Task: estimate the N12 result for SnTi2PbO6 (No. 38).
Answer: G_H 41.84 GPa, isotropic Young's modulus in the Voigt–Reuss–Hill (VRH) scheme 104.7 GPa, Poisson's ratio (Voigt–Reuss–Hill average) 0.251, longitudinal sound speed in the polycrystalline material 4.425 km s⁻¹, shear sound speed (polycrystalline) 2.551 km s⁻¹ and Debye temperature Θ_D from the average sound velocity 355.3 K